First-principles data

According to DFT-r2SCAN, V2Ni3Ga in No. 65 has a spin-wave exchange stiffness D of 450 meV Å² and an exchange stiffness of 11 pJ/m.
At the r²SCAN + SOC level, MnAu6 in No. 123 shows a manganese orbital moment m_orb for S ∥ c of -0.002 μB and an orbital moment of Mn for a-axis magnetisation of -0.001 μB.
According to DFT-r2SCAN, the 193Ir Mössbauer effect in NaCeIrH6 in No. 216 has a nuclear quadrupole splitting of Ir of -0.03 mm/s, an Ir-site V_zz of -0.182 ×10²¹ V/m² and an electric field gradient asymmetry η at the iridium nucleus of 0.00.
According to DFT-r2SCAN, the 193Ir Mössbauer effect in Y2FeIrSi2 in No. 115 has a nuclear quadrupole splitting of Ir of 1.20 mm/s, an Ir-site V_zz of 7.76 ×10²¹ V/m² and an electric field gradient asymmetry η at the iridium nucleus of 0.07.
According to r²SCAN with HSE06 band edges, Nb on the Ti site in SrMg3TiN4 in No. 88 (optimal growth conditions for forming the defect) has a formation energy for E_F in the middle of the band gap of -0.65 eV.
At the DFT-r2SCAN level, the amorphous Al0.5Ca0.5O0.76N0.33–GaN interface (remark: a learned potential made the glass) shows a dielectric layer mass density of 2.914 g cm⁻³ and a gate dielectric optical permittivity ε_opt of 3.433.
At the HSE06 + SOC level, electrons in Sr3SbN in P63/mmc shows a Seebeck coefficient at 900 K and a carrier concentration of 1e+18 cm⁻³ of -640 uV/K, a Seebeck coefficient at 900 K and a carrier concentration of 1e+19 cm⁻³ of -442 uV/K, a Seebeck coefficient at 900 K and a carrier concentration of 1e+20 cm⁻³ of -250 uV/K and a Seebeck coefficient at 900 K and a carrier concentration of 1e+21 cm⁻³ of -94 uV/K.
At the r²SCAN with HSE06 band edges level, interstitial Cd in Cd3SiO5 in P4/nmm (in the growth that favours it most) (remark: further charges may be stable) shows a formation energy for E_F in the middle of the band gap of 0.55 eV.
At the DFT-r2SCAN level, Ba2FeTiO6 in No. 225 shows a Weiss temperature θ_W of -1.7 K.
At the DFT-r2SCAN level, TiFe2Pt9 in No. 123 shows a Fe-site V_zz of 0.27 ×10²¹ V/m² and an electric field gradient asymmetry η at the iron nucleus of 0.68.
According to r²SCAN + SOC, Fe14ZnAl in P4/mmm has a zinc orbital moment m_orb for S ∥ c of -0.002 μB and an orbital moment of Zn for a-axis magnetisation of -0.002 μB.
According to r²SCAN+rVV10 shifted to the HSE06 gap, RbCeCdSe3 in No. 63 has a refractive index n along [100] at λ = 589 nm of 2.23, an index of refraction for b-polarized light (589 nm) of 2.13 and a n_c(589 nm) of 2.22.